DFT results

compound & case & theory & remark & zero-point-corrected log10 of the reverse reaction rate in s⁻¹ at 125 °C & zero-point-corrected log10 of the reverse reaction rate in s⁻¹ at 400 °C \\
\hline
Si dangling bond with three Si back-bonds near the SiO$_2$/Si$_{0.75}$Ge$_{0.25}$(001) interface, the Si$_{0.75}$Ge$_{0.25}$ strained to Si & 0.8 Å into the Si0.75Ge0.25 from interface 2, total charge 0, reaction: Si-H → bare Si + H in a nearby bond & HSE06 + transition-state theory with a kT/h prefactor & one path at one site in one model; more than one step, with one saddle converged; the products have a lower arrangement; this method missed its lab check & 6.8 & 9.5 \\
As DB (AsGaIn back-bonded) near Al$_2$O$_3$/In$_{0.5}$Ga$_{0.5}$As(001) with As termination & 1.3 Å into the In0.5Ga0.5As from interface 1, the upper As-terminated (001) face of In0.5Ga0.5As against Al2O3, total charge 0, reaction: As-H + HF → As-F + H2 & RPBE + transition-state theory with a kT/h prefactor & one path at one site in one model; an end point may not be fully relaxed; more than one step, with one saddle converged; not checked against measurements & 0.0 & 5.5 \\
near-interface Ge dangling bond with two Si and one Ge back-bonds at SiO$_2$ on strain-relaxed Si$_{0.5}$Ge$_{0.5}$(001) & 0.5 Å into the Si0.5Ge0.5 from interface 2, total charge 0, reaction: Ge• + H2 → Ge-H + H & HISS + transition-state theory with a kT/h prefactor & one path at one site in one model; the released atom ends up bonded, not free; the same calculation in HSE06 missed its lab check & -1.7 & 4.5 \\
oxygen vacancy near the a-HfO$_2$/a-In$_2$O$_3$ interface & 0.3 Å into the amorphous In2O3 from interface 2, total charge +1, reaction: H in the O vacancy → the vacancy + H on a nearby anion & HISS + transition-state theory with a kT/h prefactor & one path at one site in one model; the products have a lower arrangement; not checked against measurements & 3.6 & 7.6 \\